Simulation summary

Compound & Space group & Case & Functional & Remark & Substitutional energy [eV] \\
\hline
Rb$_{2}$NaAsF$_{6}$ & Fm$\bar{3}$m & Cd replacing Na, on 1 of 4 sublattice sites & DFT (PBEsol) & - & 3.96 \\
GaAl$_{5}$As$_{3}$Sb$_{3}$ & Pmm2 & Se replacing Sb (site 1 of 3), on 1 of 6 sublattice sites & PET-OMAD-S (machine-learned potential) & - & -0.83 \\
rhombohedral perovskite KNbO$_{3}$ & - & Sc replacing Nb, on 1 of 7 sublattice sites & WC & doubtful: it includes the strain energy of another functional's geometry & 2.76 \\
Ti3AlB4 & Pmmm & Cd substituting for Al, 1 in 4 & r2SCAN+SOC & - & 0.94 \\
La2Cu3GaGe4 & P-4m2 & In substituting for Ge (site 1 of 3), 1 in 16 & DFT (LDA) & doubtful: it includes the strain energy of another functional's geometry & 0.26 \\
ilmenite-type ZnGeO$_{3}$ & - & As replacing Ge, on 1 of 8 sublattice sites & DFT (LDA) & doubtful: it includes the strain energy of another functional's geometry & 3.14 \\
CaCuAs & P31m & Co replacing Cu, on 1 of 9 sublattice sites & DFT (PBEsol) & - & 0.83 \\
URhAl & P$\bar{6}$2m & Ag replacing Rh (next to 6 Al and 3 U), on 1 of 9 sublattice sites & DFT (r2SCAN) & doubtful & 1.98 \\
MgLaPt$_{4}$Al$_{2}$ & R$\bar{3}$m & Si replacing Al, on 1 of 8 sublattice sites & r2SCAN+SOC & doubtful: it includes the strain energy of another functional's geometry & 0.71 \\
MoAl$_{5}$ & R$\bar{3}$c & Li replacing Mo, on 1 of 8 sublattice sites & AM05 & doubtful: it includes the strain energy of another functional's geometry & 2.06 \\
Ti$_{4}$O$_{5}$ & I4/m & H replacing O (4-fold site), on 1 of 20 sublattice sites & MACE-MPA-0 (machine-learned potential) & - & 4.84 \\
Ga$_{5}$Al$_{3}$PAs$_{7}$ & P1 & Bi replacing As (site 6 of 7), on 1 of 14 sublattice sites & PET-MAD-S 1.6 (machine-learned potential) & - & 1.65 \\
Sr$_{4}$GeTeI$_{2}$ & P2/m & P replacing Ge, on 1 of 4 sublattice sites & DFT (r2SCAN) & - & -1.41 \\
Sc$_{2}$RhGa$_{8}$ & Cmmm & Hf replacing Sc, on 1 of 6 sublattice sites & BEEF-vdW & doubtful: it includes the strain energy of another functional's geometry & 0.61 \\
NbIr & P4/mmm & Ag replacing Nb, on 1 of 16 sublattice sites & hybrid DFT (HSE06) & - & 2.02 \\
Ga$_{4}$GeSb$_{2}$Se & I$\bar{4}$2m & Sn replacing Sb, on 1 of 10 sublattice sites & r2SCAN+D3(BJ)-ATM & doubtful & 0.96 \\
SrRhAuGa2 & Cmme & Pd substituting for Rh, 1 in 6 & DFT (PBEsol) & doubtful & -0.16 \\
CuAl2-type FeGe$_{2}$ & - & Ni replacing Fe, on 1 of 8 sublattice sites & r2SCAN+rVV10 & doubtful: it includes the strain energy of another functional's geometry & -0.10 \\
CsCl-type ScCo & - & Hf replacing Sc, on 1 of 16 sublattice sites & AM05 & doubtful: it includes the strain energy of another functional's geometry & -0.33 \\
Ag6Mo2O7F3Cl & P3m1 & H substituting for O (site 2 of 3), 1 in 14 & r2SCAN+rVV10 & doubtful: it includes the strain energy of another functional's geometry & 3.34 \\
YCo$_{2}$Ga$_{2}$ & Cmme & Zr replacing Y, on 1 of 6 sublattice sites & DFT (PBEsol) & - & 0.60 \\
Ti$_{11}$Sb$_{5}$ & C2 & Bi replacing Sb (site 1 of 2), on 1 of 10 sublattice sites & DFT (PBEsol) & - & 1.18 \\
Ga$_{2}$AlN$_{2}$As & Imm2 & In replacing Al, on 1 of 5 sublattice sites & mBEEF & doubtful: it includes the strain energy of another functional's geometry & 1.90 \\
ZrPt$_{2}$S$_{2}$Te$_{4}$ & P3m1 & Se replacing S (site 2 of 2), on 1 of 8 sublattice sites & PET-OMat-S (machine-learned potential) & doubtful: it includes the strain energy of another functional's geometry & -0.23 \\
PdNi6 & I4/mmm & Au substituting for Pd, 1 in 5 & MACE-MPA-0 (machine-learned potential) & - & 0.35 \\
HfZr2SSe5 & P3m1 & As substituting for Se (site 3 of 5), 1 in 20 & HSE06+D3(BJ) & doubtful: it includes the strain energy of another functional's geometry & 2.48 \\
Ba$_{2}$Pt$_{4}$Ga$_{3}$Sb & C222 & Y replacing Ba, on 1 of 6 sublattice sites & hybrid DFT (HSE06) & - & -0.39 \\
tetragonal Cu$_{2}$CdGeSe$_{4}$ & - & Pb replacing Ge, on 1 of 8 sublattice sites & rMS-RPBEl & doubtful: it includes the strain energy of another functional's geometry & 0.49 \\
Cu$_{2}$Al$_{3}$ & P$\bar{3}$m1 & Ga replacing Cu, on 1 of 12 sublattice sites & r2SCAN+SOC & - & 1.73 \\
Zr$_{3}$SiO$_{8}$ & I$\bar{4}$2m & S replacing O (4-fold site), on 1 of 32 sublattice sites & DFT (r2SCAN) & - & 4.58 \\
Pt$_{2}$BiSe$_{3}$ & R$\bar{3}$m & Pb replacing Bi, on 1 of 4 sublattice sites & SevenNet-l3i5 (machine-learned potential) & doubtful: it includes the strain energy of another functional's geometry & -0.40 \\
fergusonite LaNbO$_{4}$ & C2/c & Ge replacing Nb, on 1 of 4 sublattice sites & DFT (LDA) & doubtful: it includes the strain energy of another functional's geometry & 6.13 \\